YPt2In intermetallic (P6_3/mmc), (0001) slab, outermost layer Pt, subsurface In and, on the other side, outermost layer Y, subsurface Pt by DFT (r2SCAN) => mean specific surface energy 1.38 J/m², mean direction-averaged surface stress (tensile positive) 0.3 N/m
V2Ru intermetallic (I4/mmm), (001) slab, outermost layer V, subsurface V and, on the other side, outermost layer Ru, subsurface V by DFT (r2SCAN) => mean specific surface energy 3.30 J/m², mean direction-averaged surface stress (tensile positive) 2.5 N/m
silver magnesium indium fluoride (Ag2MgInF7) (Imma), (011) slab, outermost layer half a layer of F, subsurface F and F and, on the other side, outermost layer half a layer of F, subsurface F by DFT (r2SCAN) => mean specific surface energy 0.58 J/m², energy of occupied surface states above the valence band maximum 0.36 eV, mean direction-averaged surface stress (tensile positive) 0.6 N/m
(100) L12 ScIn3 surface, outermost layer 2 In, subsurface ScIn and, on the other side, outermost layer ScIn, subsurface 2 In by DFT (r2SCAN) => mean specific surface energy 0.79 J/m², mean direction-averaged surface stress (tensile positive) 2.2 N/m
La2RhAl3 intermetallic (P6_3/mmc), (10-11) slab, outermost layer half a layer of La, subsurface Al and, on the other side, outermost layer half a layer of La, subsurface La and 2 Al by DFT (r2SCAN) => mean specific surface energy 1.18 J/m², mean direction-averaged surface stress (tensile positive) 1.5 N/m
LaPtGe (I41md), (001) surface, ending in half a plane of La over Ge and, on the other side, ending in half a plane of La over Pt by DFT (r2SCAN) => mean specific surface energy 1.49 J/m², mean direction-averaged surface stress (tensile positive) -0.2 N/m
strontium osmium oxide (Sr3OsO6) (P-1), (001) slab, outermost layer half a layer of O, subsurface Sr by DFT (r2SCAN) => mean specific surface energy 0.97 J/m², mean direction-averaged surface stress (tensile positive) 0.6 N/m
strontium hexaaluminate (SrAl12O19), (10-13) slab, outermost layer half a layer of O, subsurface SrAl, O, Al, 2 O, 2 Al (out of 3 Al) and Al2O2 and, on the other side, outermost layer Al (out of 3 Al), subsurface half a layer of O and Al3O4 by DFT (r2SCAN) => mean specific surface energy 2.29 J/m², mean direction-averaged surface stress (tensile positive) -0.2 N/m
BaCaSn3 intermetallic (Cmce), (100) slab, outermost layer 2 Ca, subsurface Ba and, on the other side, outermost layer 2 Sn, subsurface Ba2Sn4 by DFT (r2SCAN) => mean specific surface energy 0.69 J/m², mean direction-averaged surface stress (tensile positive) 0.5 N/m
CuInSiTe4 (I-4), (110) surface, ending in CuInTe2 over Te and, on the other side, ending in Te over Si by r²SCAN+rVV10 => mean specific surface energy 0.51 J/m², energy separation of unfilled surface states below the conduction-band bottom 0.77 eV, mean direction-averaged surface stress (tensile positive) 0.5 N/m
ZnAl2Te4 (I-4), (103) surface, ending in half a plane of Al over Te and Zn and, on the other side, ending in half a plane of Al over Te and Al by r²SCAN+rVV10 => mean specific surface energy 0.63 J/m², mean direction-averaged surface stress (tensile positive) 0.1 N/m
Pd21Ge8 (I41/a), (110) surface, ending in 2 Pd over Pd and, on the other side, ending in Pd over Ge by DFT (r2SCAN) => mean specific surface energy 1.48 J/m², mean direction-averaged surface stress (tensile positive) 1.8 N/m
BeS (P63mc), (11-23) surface, ending in BeS over BeS by DFT (r2SCAN) => mean specific surface energy 1.03 J/m², mean direction-averaged surface stress (tensile positive) 0.2 N/m
BaMg2InSn (P4/nmm), (001) surface, ending in Ba over Sn and, on the other side, ending in Mg over 2 In by DFT (r2SCAN) => mean specific surface energy 0.68 J/m², mean direction-averaged surface stress (tensile positive) 0.1 N/m
(001) Ag3SbF12 surface (P-1), outermost layer half a layer of F, subsurface F and 2 F and, on the other side, outermost layer half a layer of F, subsurface F and F by DFT (r2SCAN) => mean specific surface energy 0.30 J/m², mean direction-averaged surface stress (tensile positive) 0.2 N/m
Y3Ir2PdIn2Sn (Amm2), (010) surface, ending in half a plane of In over Ir and, on the other side, ending in half a plane of In over YPdSn by DFT (r2SCAN) => mean specific surface energy 1.36 J/m², mean direction-averaged surface stress (tensile positive) 1.0 N/m